formula, symmetry, case, method, result
monoclinic Pt₅Cu, C2/m, -, DFT (r2SCAN), N(E) within ~0.2 eV of EF 1.105 states/eV per atom
Ca8Mg2In, Imm2, "(100) surface, 8.2 Å film", HSE03, N(E) within ~0.2 eV of EF 0.851 states/eV per atom
monoclinic NbRh, P2/m, "(001) slab, 11.3 Å slab", hybrid DFT (HSE06), N(E) within ~0.2 eV of EF 0.571 states/eV per atom
tetragonal Hf₂TiNbN₄, I-4m2, "(100) slab, 11.0 Å slab", r2SCAN+SOC, N(E) within ~0.2 eV of EF 0.386 states/eV per atom
orthorhombic TiNbO₄, Pmma, "(100) slab, 3.9 Å slab", N12, N(E) within ~0.2 eV of EF 0.456 states/eV per atom; spin polarization ratio near the Fermi energy 10.66 %; max. atomic spin moment ms 0.478 Bohr magnetons
hexagonal TiCu₃Al₂, P6₃/mmc, "(10-10) slab, 7.1 Å slab", DFT (LDA), N(E) within ~0.2 eV of EF 0.681 states/eV per atom
tetragonal Pt₈Ni, I4/mmm, "(100) slab, 16.5 Å slab", hybrid DFT (HSE06), N(E) within ~0.2 eV of EF 0.635 states/eV per atom; spin polarization ratio near the Fermi energy -9.19 %; max. atomic spin moment ms 1.523 Bohr magnetons
TaNi2P2, P-3m1, "(10-11) surface, 13.8 Å film", TM, N(E) within ~0.2 eV of EF 0.583 states/eV per atom